Compound, Space group, Functional, ΔEf [eV atom⁻¹]
CoNi3, R-3m, MACE-MPA-0 (machine-learned potential), 0.00